silver magnesium indium selenide AgMgInSe3 (space group Cm) / r2SCAN+rVV10 / mass density 4.94 g/cm^3 / energy above the lowest-energy combination of other phases 26 meV atom⁻¹ / atomization energy per atom 3.42 eV atom⁻¹
PbPa15N16 (space group Im-3m) / PBEsol / mass density 13.57 g/cm^3 / energy above the lowest-energy combination of other phases 127 meV atom⁻¹ / Fermi-level density of states 0.60 per eV per atom
zinc tantalum tungsten oxide Zn7Ta8WO28 (space group P1) / r2SCAN / mass density 7.68 g/cm^3 / energy above the lowest-energy combination of other phases 87 meV atom⁻¹ / atomization energy per atom 6.17 eV atom⁻¹
Ru-Ir compound Ru4Ir5 (space group I4/mmm) / r2SCAN / mass density 18.14 g/cm^3 / energy above the lowest-energy combination of other phases 27 meV atom⁻¹ / atomization energy per atom 6.78 eV atom⁻¹ / Fermi-level density of states 0.87 per eV per atom
Ni24Ge8C (space group P4/mmm), no spin / r2SCAN / mass density 9.17 g/cm^3 / atomization energy per atom 4.69 eV atom⁻¹ / Fermi-level density of states 0.522 per eV per atom
Fe-Co-Al compound FeCo4Al3 (space group P4/mmm) / r2SCAN / mass density 6.79 g/cm^3 / energy above the lowest-energy combination of other phases 21 meV atom⁻¹ / atomization energy per atom 4.74 eV atom⁻¹ / Fermi-level density of states 0.23 per eV per atom
monoclinic CuMnO2 / r2SCAN+U+rVV10 / mass density 5.46 g/cm^3 / energy above the lowest-energy combination of other phases -27 meV atom⁻¹ [experiment: density 5.3 g/cm³ (crednerite)]
BaCu2SnS4 (barium copper tin sulfide) (space group P3_121) / r2SCAN / mass density 4.58 g/cm^3 / energy above the lowest-energy combination of other phases -14 meV atom⁻¹ / atomization energy per atom 4.07 eV atom⁻¹ [experiment: BaCu2SnS4 (trigonal, P31): density 4.574 g/cm³ (single crystal, calculated from X-ray cell)]
SrYPd2 (space group P4/mmm) / r2SCAN+rVV10 / mass density 6.99 g/cm^3 / energy above the lowest-energy combination of other phases 17 meV atom⁻¹ / atomization energy per atom 4.53 eV atom⁻¹ / Fermi-level density of states 0.51 per eV per atom
strontium vanadium oxide Sr2V3O9 (space group Cc) / r2SCAN+U / mass density 4.23 g/cm^3 / energy above the lowest-energy combination of other phases -6 meV atom⁻¹
zinc chromium hafnium oxide Zn16CrHf7O32 (space group C2/m) / r2SCAN / mass density 6.80 g/cm^3 / energy above the lowest-energy combination of other phases 83 meV atom⁻¹ / atomization energy per atom 5.30 eV atom⁻¹
Sn5S6 (space group C2/m) / r2SCAN+rVV10 / mass density 4.88 g/cm^3 / energy above the lowest-energy combination of other phases 91 meV atom⁻¹ / atomization energy per atom 3.68 eV atom⁻¹ / Fermi-level density of states 0.31 per eV per atom